| Crystal | System | Functional | Remark | Ti 2p3/2 core-level binding energy (CLBE, Fermi-level reference, aligned to one measured peak) [eV] |
|---|---|---|---|---|
| bare C54-TiSi2(001) | Ti atom (bonded to 4 I, and to 2 Si and 2 Ti of the surface) of intact adsorbed TiI4, coverage 0.64 per nm² | PBEsol ΔSCF on r2SCAN+rVV10 geometries | its lab check passed, but had no case like this; the thin slab distorts; the surface is metastable, as it has a lower form; partly dissociated, with a bond stretched by over 18%; its calibration, in a metal, may not carry over; less sure for a transition metal in a compound | 454.27 |